Simulation summary

HSE06-D3(BJ)//r2SCAN+rVV10 with a CCSD(T) cluster correction run on α-cristobalite SiO₂(101) slab terminated with Cl at an areal density of 4.9 nm⁻², etch step (*O)2SiCl2 + HCl(g) + H2O(g) → (*O)SiCl3 + *OH + H2O(g) (HCl breaking the Si-O back bond, with H2O as the proton's relay; once the site has reacted with 1 HCl), cell area 1.63 nm² (remark: not checked against measurements) finished: total adsorption energy of the two co-adsorbed reactants (negative for exothermic adsorption) = -0.50 eV, relative energy of the separated products (separated reactants = 0) = 0.92 eV, relative energy of the adsorbed product state (separated reactants = 0) = 0.43 eV